First-principles data

With HSE06 on r2SCAN geometries, we obtain for an O atom (bonded to 2 Ga and 1 Zn; 2.89 Å from the defect) at an O vacancy holding one H (charge +1; as H on metal; the missing O was bonded to 1 Ga and 2 Zn; nearest metals Ga at 1.7 Å, Zn at 1.8 Å, Zn at 2.4 Å, Zn at 3.3 Å and Zn at 3.4 Å) in reduced-density amorphous InGaZnO4 (ρ = 5.53 g cm⁻³) (remark: such values missed their lab check; a learned potential made the glass) a ¹⁷O QCC (C_Q) of 5.57 MHz.